CaBi2SO3 (Cm)
functional: LDA
m_e*: 0.38 m0

Hf₂S₄BrCl₃ (P1)
functional: r2SCAN+D3(BJ)
remark: doubtful
m_e*: 2.67 m0

Ga₅SbAs₄ (I4̄m2)
functional: r2SCAN+D4+SOC
m_e*: 0.04 m0

SrY₂Te₄ (P2/m)
functional: GAM
m_e*: 0.44 m0

Cs2SiAsP (Ima2)
functional: r²SCAN
m_e*: 0.57 m0

MgCd₄Hg₃Te₈ (P3m1)
functional: r²SCAN
m_e*: 0.05 m0

Bi₃SbTe₄I₄ (P3m1)
functional: MS1
m_e*: 0.44 m0

Cd₂Sn₂S₃Se (Cm)
functional: r²SCAN
m_e*: 0.50 m0

Ga₂AlPSb₂ (Imm2)
functional: r²SCAN
remark: doubtful
m_e*: 0.08 m0

KAgCdS2 (P2/c)
functional: GGA-PBEsol
m_e*: 0.50 m0

Na₂CuRhCl₆ (R3)
functional: GGA-PBEsol
m_e*: 1.78 m0

KScTe₂ (P6₃/mmc)
functional: HSEsol
m_e*: 0.55 m0

Ga2Al2P3Sb (Cmm2)
functional: HISS
m_e*: 0.24 m0

BaSiTe₃ (P1̄)
functional: GGA-PBEsol
m_e*: 0.38 m0

B₅P₂As₂Sb (Imm2)
functional: mTASK
m_e*: 0.28 m0

HfZrTiO6 (P3m1)
functional: r2SCAN+rVV10
remark: doubtful
m_e*: 2.70 m0

CaAl₂ZrO₆ (R3)
functional: r²SCAN
remark: doubtful
m_e*: 2.26 m0

BaSrYAsO₆ (F4̄3m)
functional: GGA-PBEsol
m_e*: 0.52 m0

Cs₂PoBrCl₅ (I4mm)
functional: LDA
m_e*: 0.59 m0

InGa₃Al₃P₇ (R3m)
functional: LDA
remark: doubtful
m_e*: 0.12 m0

MgZnGeO4 (Imma)
functional: WC
m_e*: 0.26 m0

KNa2N9 (C2/m)
functional: HSE
m_e*: 1.14 m0

AsAt₃ (R3̄)
functional: rMS-RPBEl
m_e*: 0.43 m0

B₃N₂As (R32)
functional: TASK
m_e*: 0.82 m0

Mg2HgZnTe3Se (Pm)
functional: GGA-PBEsol
m_e*: 0.10 m0

LiAlS₂ (I4̄2d)
functional: GGA-PBEsol
m_e*: 0.43 m0

Na₂PdPtP₂S₈ (Fmmm)
functional: r2SCAN+D3(BJ)-ATM
m_e*: 0.49 m0

Li₂MgGeSe₄ (I4̄)
functional: WC
m_e*: 0.64 m0

Cd₂Mg₃ZnTe₆ (P1)
functional: r²SCAN
m_e*: 0.16 m0

InGaB₃N₅ (Cm)
functional: r2SCAN+SOC
remark: doubtful
m_e*: 0.55 m0

RbNaMg₂P₂ (P4mm)
functional: r²SCAN
m_e*: 0.24 m0

Li2ZrCl6 (R-3)
functional: rVV10
remark: doubtful
m_e*: 3.29 m0